DFT results

rev-vdW-DF2 run on bilayer of H-WSTe (S-W-Te from the bottom) sliding from AbA BcB to AbA CaC stacking, stacking notation starts at the bottom, capitals mark anions (remark: not checked against measurements; rough, as the gap is nearly or fully closed; sensitive to the choice of valence shells) finished: interlayer binding energy (in AbA BcB stacking) = 24.29 meV/Å², sliding barrier out of AbA BcB stacking = 27.19 meV per unit cell, sliding barrier per area (out of AbA BcB stacking) = 2.804 meV/Å², sliding energy barrier from AbA CaC stacking = 9.34 meV per unit cell, peak interlayer shear stress (out of AbA BcB stacking) = 656 MPa
DFT (LDA) run on bilayer of PtSSe (S-Pt-Se from the bottom) on PtSSe (Se-Pt-S from the bottom) sliding from AcB CaB to AcB AbC stacking, stacking notation starts at the bottom, capitals mark anions (remark: not checked against measurements; the LDA lacks long-range dispersion) finished: binding energy per area between adjacent layers = 16.60 meV/Å²
rev-vdW-DF2 run on stack of 5 MoS2 monolayers arranged as AbA CaC AcA CaC AbA, stacking notation starts at the bottom, capitals mark anions (remark: not checked against measurements; this method probably binds layers somewhat too strongly) finished: interlayer binding energy per van der Waals gap = 22.71 meV/Å²
DFT (LDA) run on parallel CdCl2-on-SnSe2 heterobilayer sliding from the AbC AbC to the AbC BcA configuration, sites labeled bottom to top, uppercase for anions and lowercase for cations, strained to the same lattice parameter (remark: not checked against measurements; the LDA lacks long-range dispersion) finished: AbC AbC stacking interlayer binding energy = 8.06 meV/Å²